| Formula | Space group | System | Functional | Remark | Result |
|---|---|---|---|---|---|
| cubic AgAlCuRh | F-43m | - | LDA | - | density of states within about 0.2 eV of the Fermi energy 0.444 states/eV per atom; Fermi-surface average of v_F 6.867 10⁵ m/s |
| BaEuNi4P4 | C2/m | -1.2% biaxial strain in the (100) plane | GGA-PBEsol | - | density of states within about 0.2 eV of the Fermi energy 0.885 states/eV per atom; spin polarization near E_F 16.71 %; maximum local spin moment 6.490 Bohr magnetons; strain energy 1.313 meV atom⁻¹; average in-plane normal stress (+ tensile, − compressive) -0.903 GPa |
| tetragonal BiNbO6Pb2 | P4/mmm | at a pressure of 2 GPa | revTPSS | - | density of states within about 0.2 eV of the Fermi energy 0.207 states/eV per atom |
| orthorhombic N2NbV | Pmm2 | - | SCAN | - | density of states within about 0.2 eV of the Fermi energy 0.110 states/eV per atom |
| trigonal CN2VW2 | P3m1 | - | LDA | - | density of states within about 0.2 eV of the Fermi energy 0.336 states/eV per atom |
| trigonal GaGe2SbTe5 | P3m1 | +2.4% uniaxial strain parallel to [0001] | rev-vdW-DF2 | - | density of states within about 0.2 eV of the Fermi energy 0.335 states/eV per atom; strain energy 1.682 meV atom⁻¹; uniaxial normal stress (compression negative) 0.790 GPa |
| MoVS4 | P-6m2 | - | r²SCAN | - | density of states within about 0.2 eV of the Fermi energy 0.078 states/eV per atom; spin polarization near E_F -39.75 %; maximum local spin moment 0.988 Bohr magnetons |
| molybdenum(IV) telluride | - | two-dimensional crystal, strained +3% along both in-plane axes | GGA-PBE | doubtful | density of states within about 0.2 eV of the Fermi energy 0.238 states/eV per atom |
| LaYCu2Sb4 | P4mm | +2.4% uniaxial strain along [100] | GGA-PBE | - | density of states within about 0.2 eV of the Fermi energy 0.331 states/eV per atom |
| tetragonal CoFe6Pt | P4/mmm | +2% biaxial strain parallel to (001) | GGA-PBEsol | - | density of states within about 0.2 eV of the Fermi energy 0.619 states/eV per atom; spin polarization near E_F -42.41 %; maximum local spin moment 2.700 Bohr magnetons; average in-plane normal stress (+ tensile, − compressive) 4.067 GPa |
| tetragonal FeMnNi6 | P4/mmm | +1% biaxial strain parallel to (001) | SCAN | - | density of states within about 0.2 eV of the Fermi energy 0.435 states/eV per atom; spin polarization near E_F -33.76 %; maximum local spin moment 3.630 Bohr magnetons |
| NbWS2Se2 | - | sheet, -0.75% biaxial strain in its plane | GFN1-xTB (tight binding) | - | density of states within about 0.2 eV of the Fermi energy 0.670 states/eV per atom; strain energy 0.642 meV atom⁻¹; average in-plane stress σ_2D (+ tensile, − compressive) -0.663 N/m |